Calculated properties

When tetragonal (P42/nmc) Hf0.5Zr0.5O2 with Gd on 12.5% of the cation sites and compensating vacancies on 3.12% of the O sites (stress-free, one quasi-random Hf14Zr14Gd4O62 cell) is calculated with HSE06 on r2SCAN+rVV10 geometries (remark: the same calculation in r2SCAN+rVV10 missed its lab check; the tetragonal cell is distorted, and is tetragonal only on average; nearer to cubic than to tetragonal), the energy relative to the polar orthorhombic Pca2_1 phase is -19.2 meV per formula unit. We ran DFT (LDA) on gadolinium and niobium co-doped tetragonal-phase ZrO$_2$ (P42/nmc), at 12.5% and 12.5% of cation sites, respectively (no applied stress, one SQS realization with cell contents Zr$_{24}$Gd$_4$Nb$_4$O$_{64}$) (remark: the same calculation in r2SCAN+rVV10 missed its lab check) and found that its energy relative to the polar orthorhombic Pca2_1 phase is -34.7 meV per formula unit. We ran HSE06 on r2SCAN+rVV10 geometries on antipolar orthorhombic (Pbca) ZrO2 with Ge on 3.12% of the cation sites and uncompensated vacancies on 1.56% of the O sites (stress-free, one quasi-random Zr31GeO63 cell) (remark: not checked against measurements) and found that its energy relative to the polar orthorhombic Pca2_1 phase is -1.0 meV per formula unit. When monoclinic (P21/c) Hf$_{0.5}$Zr$_{0.5}$O$_2$ with Nb on 6.25% of cation sites and N on 3.12% of anion sites (no applied stress, one SQS realization with cell contents Hf$_{15}$Zr$_{15}$Nb$_2$O$_{62}$N$_2$) is calculated with HSE06 on r2SCAN+rVV10 geometries (remark: not checked against measurements), the energy relative to the polar orthorhombic Pca2_1 phase is -73.3 meV per formula unit. We ran HSE06 on r2SCAN+rVV10 geometries on O-deficient, Ni-doped monoclinic ZrO$_2$ (P21/c), 9.38% of cation sites holding Ni and 4.69% of O sites empty for charge neutrality (no applied stress, one SQS realization with cell contents Zr$_{29}$Ni$_3$O$_{61}$) (remark: not checked against measurements) and found that its energy relative to the polar orthorhombic Pca2_1 phase is -46.8 meV per formula unit. We ran DFT (PBEsol) on non-polar orthorhombic (Pbcn) HfO2 with Ce on 6.25% of the cation sites (stress-free, one quasi-random Hf30Ce2O64 cell) (remark: not checked against measurements) and found that its energy relative to the polar orthorhombic Pca2_1 phase is 63.3 meV per formula unit. We ran DFT (LDA) on antipolar Pbca-HfO$_2$ with 12.5% of the host cations replaced by samarium and 3.12% of the oxygen sites left vacant to compensate (no applied stress, one SQS realization with cell contents Hf$_{28}$Sm$_4$O$_{62}$) (remark: not checked against measurements) and found that its energy relative to the polar orthorhombic Pca2_1 phase is -2.7 meV per formula unit. We ran r2SCAN+rVV10 on Hf$_{0.5}$Zr$_{0.5}$O$_2$ in the monoclinic P21/c structure with 3.12% O-site vacancies, uncompensated (no applied stress, one SQS realization with cell contents Hf$_{16}$Zr$_{16}$O$_{62}$) (remark: not checked against measurements) and found that its energy relative to the polar orthorhombic Pca2_1 phase is -28.8 meV per formula unit. When antipolar orthorhombic (Pbca) HfO2 with Y on 6.25% of the cation sites, Ce on 3.12% of the cation sites and compensating vacancies on 1.56% of the O sites (stress-free, one quasi-random Hf29Y2CeO63 cell) is calculated with DFT (r2SCAN) (remark: not checked against measurements), the energy relative to the polar orthorhombic Pca2_1 phase is -7.4 meV per formula unit. We ran DFT (PBEsol) on monoclinic (P21/c) HfO2 with In on 18.8% of the cation sites and compensating vacancies on 4.69% of the O sites (stress-free, one quasi-random Hf26In6O61 cell) (remark: not checked against measurements) and found that its energy relative to the polar orthorhombic Pca2_1 phase is -49.8 meV per formula unit. When P42/nmc tetragonal ZrO$_2$, Dy on 12.5% of cation sites, compensating O vacancies on 3.12% of O sites (no applied stress, one SQS realization with cell contents Zr$_{28}$Dy$_4$O$_{62}$) is calculated with HSE06 on r2SCAN+rVV10 geometries (remark: the same calculation in r2SCAN+rVV10 missed its lab check; a more distorted form of the stress-free polar phase is lower), the energy relative to the polar orthorhombic Pca2_1 phase is -42.6 meV per formula unit. When P42/nmc tetragonal HfO$_2$, Sc on 12.5% of cation sites, compensating O vacancies on 3.12% of O sites (no applied stress, one SQS realization with cell contents Hf$_{28}$Sc$_4$O$_{62}$) is calculated with DFT (PBEsol) (remark: the same calculation in r2SCAN+rVV10 missed its lab check; the tetragonal cell is distorted, and is tetragonal only on average), the energy relative to the polar orthorhombic Pca2_1 phase is 9.7 meV per formula unit. We ran HSE06 on r2SCAN+rVV10 geometries on HfO$_2$ in the tetragonal P42/nmc phase with 3.12% carbon substitution on the cation sublattice (no applied stress, one SQS realization with cell contents Hf$_{31}$CO$_{64}$) (remark: the same calculation in r2SCAN+rVV10 missed its lab check; the tetragonal cell is distorted, and is tetragonal only on average) and found that its energy relative to the polar orthorhombic Pca2_1 phase is 47.7 meV per formula unit. When P21/c HfO$_2$ with 12.5% of the cations replaced by Lu and 12.5% by Ta (no applied stress, one SQS realization with cell contents Hf$_{24}$Lu$_4$Ta$_4$O$_{64}$) is calculated with DFT (PBEsol) (remark: not checked against measurements), the energy relative to the polar orthorhombic Pca2_1 phase is -49.0 meV per formula unit. We ran DFT (LDA) on O-deficient, Bi-doped monoclinic ZrO$_2$ (P21/c), 6.25% of cation sites holding Bi and 1.56% of O sites empty for charge neutrality (no applied stress, one SQS realization with cell contents Zr$_{30}$Bi$_2$O$_{63}$) (remark: not checked against measurements) and found that its energy relative to the polar orthorhombic Pca2_1 phase is -21.8 meV per formula unit. When P42/nmc tetragonal ZrO$_2$, Sr on 3.12% of cation sites, compensating O vacancies on 1.56% of O sites (no applied stress, one SQS realization with cell contents Zr$_{31}$SrO$_{63}$) is calculated with DFT (r2SCAN) (remark: the same calculation in r2SCAN+rVV10 missed its lab check), the energy relative to the polar orthorhombic Pca2_1 phase is 22.3 meV per formula unit. We ran HSE06 on r2SCAN+rVV10 geometries on monoclinic (P21/c) ZrO$_2$ with Y on 12.5% of cation sites and F on 6.25% of anion sites (no applied stress, one SQS realization with cell contents Zr$_{28}$Y$_4$O$_{60}$F$_4$) (remark: not checked against measurements) and found that its energy relative to the polar orthorhombic Pca2_1 phase is -57.5 meV per formula unit. We ran DFT (LDA) on indium and niobium co-doped tetragonal-phase HfO$_2$ (P42/nmc), at 12.5% and 12.5% of cation sites, respectively (no applied stress, one SQS realization with cell contents Hf$_{24}$In$_4$Nb$_4$O$_{64}$) (remark: the same calculation in r2SCAN+rVV10 missed its lab check; the tetragonal cell is distorted, and is tetragonal only on average) and found that its energy relative to the polar orthorhombic Pca2_1 phase is 49.9 meV per formula unit. When P21/c monoclinic Hf$_{0.5}$Zr$_{0.5}$O$_2$ with 6.25% Al and 6.25% Y cation-site substitution and 3.12% compensating O-site vacancies (no applied stress, one SQS realization with cell contents Hf$_{14}$Zr$_{14}$Al$_2$Y$_2$O$_{62}$) is calculated with r2SCAN+rVV10 (remark: not checked against measurements), the energy relative to the polar orthorhombic Pca2_1 phase is -29.7 meV per formula unit. We ran DFT (PBEsol) on the tetragonal polymorph of HfO$_2$ (P42/nmc) with 75% of its cations replaced by Zr so that one cation plane normal to the polar phase's a axis is filled before the adjacent one is started (Zr$_{24}$Hf$_8$O$_{64}$ cell at its equilibrium lattice parameters) (remark: the same calculation in r2SCAN+rVV10 missed its lab check) and found that its energy relative to the polar orthorhombic Pca2_1 phase is 38.4 meV per formula unit. When orthorhombic HfO$_2$ (Pbcn, nonpolar) doped with 3.12 cation% Gd and 1.56 anion% F (no applied stress, one SQS realization with cell contents Hf$_{31}$GdO$_{63}$F) is calculated with DFT (LDA) (remark: not checked against measurements), the energy relative to the polar orthorhombic Pca2_1 phase is 127.3 meV per formula unit. We ran DFT (r2SCAN) on tetragonal (P42/nmc) Hf0.5Zr0.5O2 with Nd on 12.5% of the cation sites and compensating vacancies on 3.12% of the O sites (stress-free, one quasi-random Hf14Zr14Nd4O62 cell) (remark: the same calculation in r2SCAN+rVV10 missed its lab check) and found that its energy relative to the polar orthorhombic Pca2_1 phase is -11.3 meV per formula unit. We ran DFT (LDA) on Ca-doped antipolar o-HfO$_2$ (Pbca), Ca on 3.12% of cation sites, 1.56% compensating and 1.56% uncompensated V_O as fractions of O sites (no applied stress, one SQS realization with cell contents Hf$_{31}$CaO$_{62}$) (remark: not checked against measurements) and found that its energy relative to the polar orthorhombic Pca2_1 phase is -15.4 meV per formula unit. We ran r2SCAN+rVV10 on HfO$_2$ in the tetragonal P42/nmc structure with Y replacing 3.12% of the cations and F replacing 1.56% of the anions (no applied stress, one SQS realization with cell contents Hf$_{31}$YO$_{63}$F) (remark: this method missed its lab check) and found that its energy relative to the polar orthorhombic Pca2_1 phase is 78.6 meV per formula unit. We ran DFT (LDA) on P42/nmc Hf$_{0.5}$Zr$_{0.5}$O$_2$ containing 6.25 cation% La, 6.25 cation% Ga and compensating vacancies on 3.12% of O sites (no applied stress, one SQS realization with cell contents Hf$_{14}$Zr$_{14}$La$_2$Ga$_2$O$_{62}$) (remark: the same calculation in r2SCAN+rVV10 missed its lab check) and found that its energy relative to the polar orthorhombic Pca2_1 phase is -31.8 meV per formula unit. We ran DFT (PBEsol) on Hf$_{0.5}$Zr$_{0.5}$O$_2$ in the tetragonal P42/nmc phase with 9.38% titanium substitution on the cation sublattice (no applied stress, one SQS realization with cell contents Zr$_{15}$Hf$_{14}$Ti$_3$O$_{64}$) (remark: the same calculation in r2SCAN+rVV10 missed its lab check) and found that its energy relative to the polar orthorhombic Pca2_1 phase is 26.4 meV per formula unit. When monoclinic (P21/c) HfO2 with Al on 3.12% of the cation sites, Gd on 3.12% of the cation sites and compensating vacancies on 1.56% of the O sites (stress-free, one quasi-random Hf30AlGdO63 cell) is calculated with HSE06 on r2SCAN+rVV10 geometries (remark: not checked against measurements), the energy relative to the polar orthorhombic Pca2_1 phase is -62.2 meV per formula unit. We ran HSE06 on r2SCAN+rVV10 geometries on P42/nmc tetragonal ZrO$_2$, Pb on 9.38% of cation sites, compensating O vacancies on 4.69% of O sites (no applied stress, one SQS realization with cell contents Zr$_{29}$Pb$_3$O$_{61}$) (remark: the same calculation in r2SCAN+rVV10 missed its lab check; the tetragonal cell is distorted, and is tetragonal only on average) and found that its energy relative to the polar orthorhombic Pca2_1 phase is -25.2 meV per formula unit. When P21/c monoclinic ZrO$_2$ with 3.12% Gd and 3.12% Sc cation-site substitution and 1.56% compensating O-site vacancies (no applied stress, one SQS realization with cell contents Zr$_{30}$GdScO$_{63}$) is calculated with DFT (PBEsol) (remark: not checked against measurements), the energy relative to the polar orthorhombic Pca2_1 phase is -46.8 meV per formula unit. We ran r2SCAN+rVV10 on antipolar orthorhombic (Pbca) ZrO2 with Sn on 3.12% of the cation sites (stress-free, one quasi-random Zr31SnO64 cell) (remark: not checked against measurements) and found that its energy relative to the polar orthorhombic Pca2_1 phase is -13.2 meV per formula unit. When Hf$_{0.5}$Zr$_{0.5}$O$_2$ in the tetragonal P42/nmc phase with 9.38% silicon substitution on the cation sublattice (no applied stress, one SQS realization with cell contents Zr$_{15}$Hf$_{14}$Si$_3$O$_{64}$) is calculated with DFT (LDA) (remark: the same calculation in r2SCAN+rVV10 missed its lab check; the tetragonal cell is distorted, and is tetragonal only on average), the energy relative to the polar orthorhombic Pca2_1 phase is -61.9 meV per formula unit. We ran r2SCAN+rVV10 on the antipolar Pbca phase of Hf$_{0.5}$Zr$_{0.5}$O$_2$ with 3.12% Ce substitution on the cation sublattice (no applied stress, one SQS realization with cell contents Zr$_{16}$Hf$_{15}$CeO$_{64}$) (remark: not checked against measurements) and found that its energy relative to the polar orthorhombic Pca2_1 phase is -15.2 meV per formula unit.